Computed values

HfTiTaN3 (P-3m1, #164), +1.5% isotropic strain within the (0001) plane by CHGNet 0.3.0 (machine-learned potential) → volume 10.8 Å³/atom
Ni2AgSn (Fm-3m, #225) by LAK → volume 15.4 Å³/atom
KNa2Cl3 (Immm, #71) by LDA → volume 23.1 Å³/atom
HfSn3Se8 (P1, #1) by MACE-MPA-0 (machine-learned potential) → volume 25.5 Å³/atom